monoclinic F6GaNiPd [C2/c] | r2SCAN+U | per-axis rms displacement of Ni atoms from equilibrium at 298 K 0.104 Å | per-axis rms displacement of Pd atoms from equilibrium at 298 K 0.112 Å | per-axis rms displacement of Ga atoms from equilibrium at 298 K 0.101 Å | per-axis rms displacement of F atoms from equilibrium at 298 K 0.126 Å
monoclinic Co2Cs3F9 [C2/c] | r2SCAN+U | per-axis rms displacement of Cs atoms from equilibrium at 298 K 0.149 Å | per-axis rms displacement of Co atoms from equilibrium at 298 K 0.123 Å | per-axis rms displacement of F atoms from equilibrium at 298 K 0.149 Å
perovskite GdO3V | r2SCAN+U | per-axis rms displacement of Gd atoms from equilibrium at 298 K 0.066 Å | per-axis rms displacement of V atoms from equilibrium at 298 K 0.057 Å | per-axis rms displacement of O atoms from equilibrium at 298 K 0.073 Å